Calculated properties

Crystal & Symmetry & Case & Functional & Remark & Result \\
\hline
In4Ga2P3Bi3 & Pmm2, no. 25 & - & r2SCAN & - & density 6.176 g/cm³; mean distance to the nearest neighbour 2.638 Å; lattice constant a 4.354 Å; lattice constant b 4.361 Å; lattice constant c 18.67 Å; mean distance from the Bi site to its 4 nearest neighbours 2.811 Å \\
Au2CdSiSe4 & I-42m, no. 121 & - & HSEsol & - & electron effective mass 0.05 m_e \\
ZnInGe & P4/nmm, no. 129 & - & HSE06 & doubtful & density of states within about 0.2 eV of the Fermi level 0.339 states/eV per atom \\
TiNiIrSn & I-4m2, no. 119 & - & LDA & - & largest spin moment on one atom 0.000 μB \\
Ti4NbCo5 & P4/mmm, no. 123 & - & AM05 & doubtful: it includes the strain energy of another functional's geometry & formation energy -0.3 eV/atom \\
Mg2ZnAl & P6_3/mmc, no. 194 & - & PET-OMat-S (machine-learned potential) & - & shear modulus (Hill average) 16.79 GPa; Young's modulus (Hill average) 45.21 GPa; elastic constant C11 78.16 GPa; elastic constant C12 54.37 GPa; elastic constant C13 27.80 GPa; elastic constant C33 71.15 GPa \\
AuInTe4 & C2/m, no. 12 & under biaxial strain of +3% in the (001) plane & HSE06 & doubtful: the cell's symmetry or starting geometry may have kept it from a lower structure & density of states within about 0.2 eV of the Fermi level 0.474 states/eV per atom; energy relative to the unstrained cell 81.99 meV/atom; mean in-plane stress, positive in tension 2.193 GPa \\
CdSnZn2Te4 & C2/m, no. 12 & under biaxial strain of +1% in the (010) plane & PBEsol & - & density of states within about 0.2 eV of the Fermi level 0.172 states/eV per atom; energy relative to the unstrained cell 1.559 meV/atom; mean in-plane stress, positive in tension 0.945 GPa \\
BaPdAlSi2 & I4mm, no. 107 & - & PBEsol & - & volume 20 Å³/atom \\
MnZnP2O7 & C2, no. 5 & - & HSE06 & - & magnetic moment 0.5 μB/atom \\
WC-type ZrSe & P-6m2, no. 187 & - & BEEF-vdW & - & density of states within about 0.2 eV of the Fermi level 0.112 states/eV per atom \\
ordered Ge0.6Si0.4 & R-3m, no. 166 & under biaxial strain of +4.5% in the (0001) plane & r2SCAN & - & volume 23 Å³/atom \\
cubic AgTaO3 & - & - & r2SCAN & without LO-TO splitting & highest zone-center phonon 554 cm-1 \\
ScPdIn2 & P4/mmm & - & r2SCAN+SOC & - & computed band gap 0.0 eV \\
CdZn5O6 & P31m, no. 157 & - & PET-MAD-S 1.6+D3(BJ) (machine-learned potential) & - & mean lattice thermal conductivity at 300 K 15.06 W/(m K); lattice thermal conductivity across the c axis at 300 K 14.29 W/(m K); lattice thermal conductivity along the c axis at 300 K 16.61 W/(m K); mean lattice thermal conductivity at 300 K with a single isotope of each element 16.08 W/(m K) \\
CsTlCu2Br3Cl & P1, no. 1 & under biaxial strain of -1.2% in the (001) plane & r2SCAN & without LO-TO splitting & highest zone-center phonon 354 cm-1 \\